First-principles data

Q: What does r2SCAN-D4/SMD//B3LYP-D4 give for the aqueous cleavage of the Nb-O bond of NbO(OH)2-ONbO(OH)2 (a cluster model of Nb2O5) by HF2⁻ (3 further explicit waters, etchant at 1 mol/L, a path on which the metal first binds the new group) (remark: this method missed its lab check; no saddle was found, so a constrained structure stands in for it; includes the metal's uptake of water; the metal may hold too few waters; forms with a further bridge, which can be much lower, were left out)?
A: The free energy of the third transition state (Nb-O bond breaking) with respect to the isolated reactants at 25 °C is -56.5 kJ mol⁻¹.